Formula & Symmetry & Functional & Magnetization M [Bohr magnetons per atom] \\
\hline
ZnBe26O27 & F-43m & DFT (r2SCAN) & 0.00 \\
orthorhombic BaPb3Fe2Nb2O12 & Aem2, No. 39 & r2SCAN+U & 0.00 \\
Al2Si2O7 & C2/m & DFT (r2SCAN) & 0.00 \\
orthorhombic Y2Zr2O7 & Ama2, No. 40 & DFT (r2SCAN) & 0.00 \\